Relaxed structures from a DFT study of Cl on O's site next to interstitial H in Cu2O (Pn-3m)

They can include metastable forms, forms that only their symmetry keeps from distorting, and reference structures, such as a clean host or a free molecule. Many lattices were held, and may come from another functional. Learned potentials proposed many of the starting structures, and made any amorphous part.

A supercell with the defect (1 Cl, 48 Cu, 1 H and 23 O atoms), relaxed in r2SCAN:
73
Lattice="8.494 -4.247 -4.247 -8.494 -4.247 -4.247 4.247 4.247 -8.494" pbc="T T T"
Cu 2.049 -4.147 -14.843
O 3.063 -5.279 -13.787
O 7.526 -1.05 -13.768
Cu 4.197 -4.241 -12.756
Cu 2.177 -2.186 -12.656
Cu 6.435 -2.115 -12.723
Cu 4.178 0.052 -12.648
Cu -2.74 -1.638 -12.549
O 1.198 -3.394 -11.654
O 5.341 -3.22 -11.729
O 0.992 0.977 -11.739
O 5.309 1.005 -11.559
Cu -2.161 0.091 -10.78
Cu 8.522 -2.34 -10.687
Cu 6.321 -0.301 -10.655
Cu 2.081 -0.08 -10.675
Cu 0.175 -2.233 -10.644
Cu 4.305 -2.139 -10.631
Cu 2.271 -4.351 -10.548
Cu 4.297 2.16 -10.524
O -0.981 -1.005 -9.888
O -0.994 -5.322 -9.584
O 7.493 -1.328 -9.589
O 3.188 -1.095 -9.585
O 3.327 -5.377 -9.471
Cl 7.46 1.614 -9.237
Cu -1.985 -2.015 -8.736
Cu 0.04 -0.034 -8.698
Cu -4.16 -4.124 -8.565
Cu -0.077 -8.34 -8.474
Cu 2.146 -6.36 -8.451
Cu -2.109 -6.32 -8.494
Cu 0.034 -4.228 -8.503
Cu 2.137 -2.153 -8.493
Cu 6.376 -2.226 -8.467
Cu 2.131 2.092 -8.52
Cu 4.272 -4.235 -8.394
Cu 8.66 -0.389 -8.413
Cu 4.17 -0.052 -8.426
O -3.033 -2.986 -7.606
O 1.107 0.919 -7.541
O 0.926 -7.239 -7.371
O 1.09 -3.202 -7.385
O 5.254 -3.12 -7.324
O 5.17 0.995 -7.304
Cu -4.078 -5.7 -6.591
Cu -4.05 -1.933 -6.465
Cu -2.094 -4.094 -6.431
Cu 8.551 -2.179 -6.393
Cu -2.085 -0.022 -6.394
Cu -0.114 -6.223 -6.263
Cu 2.174 -4.242 -6.312
Cu 6.339 -4.214 -6.324
Cu 0.022 -2.139 -6.326
Cu 4.187 -2.072 -6.254
Cu 2.106 -0.057 -6.334
Cu 6.326 -0.039 -6.321
Cu 4.107 2.081 -6.293
H -4.842 -4.309 -6.137
Cu -6.492 -4.214 -5.829
O -1.057 -1.08 -5.272
O -1.203 -5.184 -5.218
O 3.14 -1.028 -5.155
Cu -4.291 -3.931 -4.693
Cu 4.271 -4.157 -4.201
Cu -2.147 -2.16 -4.237
Cu 0.043 -0.068 -4.183
Cu 2.092 2.065 -4.194
Cu 2.094 -2.157 -4.141
O 5.266 -3.025 -3.137
O 1.149 0.912 -3.092
Cu -4.212 -2.137 -2.14
O -1.07 -1.01 -1.023

A supercell with the defect (1 Cl, 80 Cu, 1 H and 39 O atoms), relaxed in PBEsol:
121
Lattice="-8.494 4.247 8.494 8.494 -8.494 4.247 8.494 4.247 8.494" pbc="T T T"
Cu 2.091 -0.033 2.181
O 3.116 -1.135 3.26
Cu 6.356 -6.372 4.247
Cu 4.167 -4.283 4.242
Cu 0 0.015 4.246
Cu 2.046 -2.255 4.261
Cu 4.19 -0.045 4.295
Cu 2.081 2.153 4.32
O 5.27 -3.24 5.289
O -3.058 1.087 5.333
O 5.276 1.07 5.29
O 1.031 1.057 5.352
Cu 4.22 -2.168 6.344
Cu 6.348 0.017 6.34
Cu -4.132 2.203 6.31
Cu 8.511 -6.336 6.391
Cu 6.366 -4.241 6.375
Cu 8.454 -2.112 6.365
Cu -2.052 -0.046 6.368
Cu 2.107 -0.028 6.37
Cu -0.003 2.131 6.435
Cu 4.245 2.14 6.371
O -5.227 3.32 7.265
O 7.49 -5.225 7.446
O -1.03 -1.187 7.376
O 3.163 -1.113 7.412
O 7.431 -1.002 7.406
O 3.192 3.2 7.437
O 7.456 3.199 7.399
O -1.029 3.205 7.514
Cu 8.614 0.118 8.318
Cu 2.061 -2.156 8.445
Cu -0.005 -0.084 8.435
Cu 4.202 -0.006 8.439
Cu 6.325 2.159 8.417
Cu 6.458 -6.304 8.519
Cu 4.314 -4.143 8.536
Cu -2.103 2.119 8.53
Cu 2.108 2.113 8.46
Cu 4.262 4.251 8.508
Cu 8.499 -4.167 8.571
Cu 10.586 -2.119 8.576
Cu 6.426 -2.026 8.571
Cu -4.315 4.201 8.586
Cu 0.209 4.029 8.657
O 9.694 1.217 9.398
O 0.954 -3.205 9.469
O 1.029 1.019 9.483
O 5.266 1.067 9.47
O 5.371 -3.099 9.64
O -3.215 1.072 9.558
O 9.485 -3.097 9.69
Cu 8.469 -1.587 10.273
Cu 6.719 0.281 10.344
Cu 2.096 -4.195 10.501
Cu 10.645 0.072 10.539
Cu 8.62 2.292 10.506
Cu 6.368 -4.31 10.632
Cu -0.066 -2.14 10.565
Cu -2.157 -0.005 10.605
Cu 2.079 -0.009 10.568
H 8.228 -0.021 10.645
Cu 0.017 2.07 10.606
Cu 4.305 2.077 10.649
Cu 6.393 4.281 10.62
Cu 10.577 -4.187 10.701
Cu 4.244 -2.08 10.684
Cu 12.672 -2.099 10.653
Cu -4.292 2.087 10.666
Cu -2.17 4.089 10.814
Cu 2.333 4.111 10.803
O 7.464 3.208 11.646
O -1.094 -1.076 11.653
O 11.553 -1.07 11.691
O 3.108 -1.031 11.686
O -0.962 3.099 11.774
O 3.353 3.049 11.876
Cu 8.417 0.285 12.221
Cl 7.636 -2.071 12.482
Cu 0.002 -4.239 12.742
Cu -0.048 -0.027 12.738
Cu 4.162 0.061 12.733
Cu 6.431 2.065 12.676
Cu -2.11 6.325 12.714
Cu 2.075 -2.113 12.764
Cu -2.102 2.064 12.78
Cu 0.087 4.231 12.779
Cu 4.377 4.22 12.84
Cu 10.78 -2.252 12.884
Cu 5.509 -1.942 12.914
Cu 2.16 2.055 12.85
O 9.457 0.845 13.715
O 1.054 -3.195 13.839
O 13.802 -3.167 13.829
O 0.996 1.027 13.822
O 5.312 1.062 13.768
O 1.147 5.325 13.816
O 9.788 -3.364 13.978
O 5.113 -3.417 14.124
Cu 6.301 -0.091 14.822
Cu 10.587 -0.102 14.824
Cu 8.469 1.965 14.782
Cu 0.044 6.38 14.848
Cu 12.778 -2.07 14.901
Cu 2.054 0.014 14.927
Cu 4.264 2.095 14.886
Cu 2.164 4.239 14.9
Cu 8.701 -2.286 15.048
Cu 4.109 -2.228 15.078
O 7.424 -1.17 15.825
O 3.124 -0.999 16.018
O 11.749 -0.978 15.97
O 3.183 3.132 15.964
Cu 2.246 6.488 16.825
Cu 8.433 -0.071 16.899
Cu 10.68 -2.083 16.99
Cu 6.357 2.09 16.972
Cu 4.235 4.221 17.01
Cu 4.213 0.055 17.052
O 5.286 1.111 18.101
Cu 6.364 0.022 19.117

A supercell with the defect (1 Cl, 80 Cu, 1 H and 39 O atoms), relaxed in RPBE:
121
Lattice="-8.494 4.247 8.494 8.494 -8.494 4.247 8.494 4.247 8.494" pbc="T T T"
Cu 2.186 -0.052 2.209
O 3.162 -1.204 3.289
Cu 6.318 -6.354 4.234
Cu 4.05 -4.339 4.195
Cu 1.982 -2.268 4.255
Cu 4.237 -0.059 4.258
Cu -0.026 0.024 4.278
Cu 2.092 2.12 4.302
O 5.189 -3.3 5.223
O 5.285 1.114 5.226
O -3.114 1.152 5.332
O 0.955 1.137 5.379
Cu 6.315 -4.249 6.347
Cu 4.178 -2.184 6.297
Cu 6.353 0.049 6.28
Cu 4.236 2.186 6.301
Cu 8.516 -6.351 6.438
Cu 8.433 -2.148 6.418
Cu -2.091 0.012 6.374
Cu 2.061 0.019 6.353
Cu -4.163 2.268 6.352
Cu -0.047 2.274 6.448
O 7.483 -5.185 7.437
O -1.055 -1.145 7.377
O 3.156 -1.075 7.368
O 7.387 -0.984 7.394
O 3.182 3.246 7.376
O -5.157 3.442 7.371
O -1.009 3.424 7.535
Cu 8.594 0.131 8.279
Cu 6.435 2.232 8.314
Cu 4.205 -4.183 8.441
Cu 2.062 -2.109 8.435
Cu -0.038 -0.021 8.432
Cu 4.236 0.056 8.356
Cu 2.175 2.107 8.445
Cu 6.419 -6.272 8.487
Cu 6.302 -2.027 8.475
Cu -2.072 2.234 8.465
Cu 4.302 4.228 8.481
Cu 8.43 -4.121 8.628
Cu 10.436 -2.17 8.678
Cu 0.282 3.996 8.79
O 5.418 1.082 9.322
O 9.679 1.227 9.337
O -3.224 1.133 9.406
O 0.982 -3.131 9.528
O 5.244 -3.122 9.531
O 1.031 1.064 9.475
O 9.265 -3.015 9.851
O 1.481 4.914 9.948
Cu 8.146 -1.491 10.315
Cu -2.216 0.064 10.525
H 7.701 0.096 10.509
Cu 10.526 0.059 10.528
Cu 8.634 2.311 10.458
Cu 2.124 -4.132 10.575
Cu -0.099 -2.071 10.584
Cu 4.186 -2.032 10.6
Cu 2.028 -0.005 10.581
Cu 4.414 1.992 10.558
Cu -4.259 2.099 10.602
Cu 6.445 4.241 10.633
Cu 6.357 -4.093 10.668
Cu 10.472 -4.127 10.737
Cu 12.541 -2.078 10.675
Cu 6.045 -0.164 10.731
Cu 0.025 2.061 10.676
Cu -1.975 4.187 10.729
Cu 2.512 3.854 10.981
O -1.19 -1.007 11.625
O 11.347 -1.117 11.717
O 3.059 -1.04 11.694
O 7.484 3.149 11.679
O -0.962 3.103 11.847
O 3.553 2.753 12.017
Cu 8.244 0.334 12.053
Cu 5.931 -1.955 12.401
Cu 0.042 -4.197 12.728
Cu 4.271 -0.066 12.715
Cu -0.093 -0.036 12.749
Cu 6.395 2.062 12.732
Cu 4.382 -4.146 12.845
Cu 2.074 -2.135 12.808
Cl 8.153 -1.962 12.751
Cu -2.173 2.056 12.764
Cu 2.247 6.371 12.796
Cu 2.164 1.934 12.927
Cu 4.413 4.139 12.894
Cu 0.15 4.176 12.879
Cu 10.828 -2.395 12.997
O 9.314 0.834 13.63
O 13.845 -3.211 13.841
O 5.348 0.969 13.822
O 1.084 -3.226 13.913
O 5.519 -3.179 13.916
O 0.963 0.936 13.911
O 1.257 5.266 13.905
Cu 10.494 -0.084 14.74
Cu 8.446 2.003 14.765
Cu 0.115 6.406 14.819
Cu 4.331 -2.205 14.923
Cu 12.785 -2.112 14.893
Cu 6.404 -0.092 14.915
Cu 4.254 1.957 14.949
Cu 2.093 -0.091 14.953
Cu 2.224 4.112 14.965
Cu 8.818 -2.444 15.192
O -0.972 7.563 15.776
O 7.578 -1.181 15.852
O 11.654 -1.015 15.87
O 3.225 -1.145 15.961
O 3.155 2.954 16.063
Cu 8.503 -0.03 16.948
Cu 2.303 6.547 16.867
Cu 6.461 -2.134 16.957
Cu 4.227 -0.003 17.023
Cu 6.309 2.125 16.968
Cu 4.209 4.183 16.968
O 5.181 1.175 18.09
Cu 6.331 0.099 19.057
